Calculated properties

Task: estimate the r2SCAN meta-GGA result for Nb3S4 (P63/m).
Answer: volume per atom 19.5 Å³ per atom

Q: What does HSE06 hybrid DFT give for As2CrCuSe6 (C2)?
A: The theoretical bandgap is 1.05 eV.

Q: What does r2SCAN meta-GGA give for HfMoTc2 (Fm-3m)?
A: The net magnetization is 0.00 μB per atom.

Q: What does RPA on RPBE's orbitals, for r2SCAN's lowest face give for Nb2C (P-3m1)?
A: The γ_RPA is 2.72 J m-2.

Task: estimate the r2SCAN meta-GGA result for the CaCu2O3(110) surface (Pmmn) (remark: on (110), next to Cu and O).
Answer: activation barrier E_a for H2(ads) dissociation calculated with the r2SCAN functional 0.59 eV, r2SCAN H2(g) dissociative chemisorption barrier 0.457 eV and E_TS for H2 dissociation in r2SCAN 0.46 eV

Task: estimate the r2SCAN meta-GGA result for CdPd2 (Pnma).
Answer: theoretical bandgap 0.00 eV

Task: estimate the r2SCAN+rVV10 result for ISb2Te (R-3m).
Answer: net magnetization 0.00 μB per atom

Task: estimate the r2SCAN meta-GGA result for Gd2OSe2 (Pnma).
Answer: K_0 71 GPa

Q: What does r2SCAN meta-GGA give for BeHf6N4 (Cmcm)?
A: The net magnetization is 0.00 μB per atom.

Q: What does HSE06 with spin-orbit coupling where it matters, averaged at 300 K, over all directions give for S2TeTm2 (Immm) (remark: without spin-orbit coupling)?
A: The ⟨m_h*⟩ (HSE06) is 0.38 mₑ.

Q: What does r2SCAN meta-GGA give for Ba7CdGa32O56 (C2)?
A: The volume per atom is 14.8 Å³ per atom.

Task: estimate the r2SCAN meta-GGA result for CuPd2 (I4/mmm).
Answer: elongation of the Wulff shape 1, Wulff shape flatness 1.04, average surface energy γ_avg of the Wulff particle 1.65 J m-2, formation energy of a 5-nanometer particle 0.100 eV per atom and sphericity of the equilibrium crystal shape 0.94

Task: estimate the r2SCAN meta-GGA result for the B3MnNb(010) surface (Cmcm).
Answer: molecular H2O adsorption energy (DFT, r2SCAN) -0.50 eV

Task: estimate the r2SCAN meta-GGA result for Pd3Bi2S2 (C2/m).
Answer: modulus of elasticity in shear 15 GPa and Young's modulus 40 GPa

Q: What does r2SCAN+rVV10 give for F in an interstitial position in wurtzite magnesium telluride (P63mc)?
A: The difference in total cell magnetic moment (with minus without one interstitial F atom) is 1 μB.

Q: What does r2SCAN meta-GGA give for CuS2Zn (I-42d)?
A: The modulus of elasticity in shear is 21 GPa and the Young's modulus is 57 GPa.

Task: estimate the r2SCAN meta-GGA result for L12 CdPt3.
Answer: K_0 211 GPa

Task: estimate the r2SCAN meta-GGA result for the Al15Ba2Mg2(11-20) surface (R-3m).
Answer: E_surf 0.88 J m-2

Task: estimate the HSE06 hybrid DFT result for Ca3O12Si3Y2 (Ia-3d).
Answer: theoretical direct band gap 5.67 eV

Q: What does r2SCAN meta-GGA give for the AsGe2Pd8(20-1) surface (C2/m)?
A: The E_surf is 1.38 J m-2.

Task: estimate the r2SCAN+rVV10 result for a neutral Ag monovacancy in AgCuGeTe4Zn (I-4) (Ag-rich conditions).
Answer: E_form 0.22 eV

Q: What does r2SCAN meta-GGA give for IrThY2 (Pnma)?
A: The volume per atom is 28.4 Å³ per atom.

Q: What does r2SCAN+rVV10 give for Bi7CrSb24S48 (P1)?
A: The K_0 is 27 GPa.

Task: estimate the r2SCAN meta-GGA result for Ni3TeO6 (trinickel tellurate) (R3).
Answer: modulus of elasticity in shear 86 GPa and Young's modulus 224 GPa

Q: What does r2SCAN meta-GGA give for FeAlSi2 (Cmcm)?
A: The formation energy from the elements is -0.15 eV per atom.

Task: estimate the r2SCAN+rVV10 result for BiCaLaO6Sr (Pc).
Answer: volume per atom 15.2 Å³ per atom

Q: What does RPBE give for Re3Ta5 (P4/mmm) (compare: elements)?
A: The RPBE band gap is 0.00 eV.

Task: estimate the r2SCAN meta-GGA result for the CuPrSe3Sr(012) surface (Pnma).
Answer: E_surf 0.58 J m-2

Task: estimate the r2SCAN meta-GGA result for the AlH2Sc2(112) surface (I4/mmm).
Answer: E_surf 1.48 J m-2

Q: What does HSE06 hybrid DFT give for Na2P2S6 (P21/m)?
A: The theoretical direct band gap is 3.21 eV.

Q: What does HSE06, as a correction to r2SCAN+rVV10 give for the O7Pb2Y2(211) surface (Fd-3m) (atoms: as cut)?
A: The IP (HSE06) is 6.03 eV and the EA (HSE06) is 3.69 eV.

Task: estimate the r2SCAN meta-GGA result for the B4NiSc(211) surface (Pbam).
Answer: molecular H2S adsorption energy (DFT, r2SCAN) -0.72 eV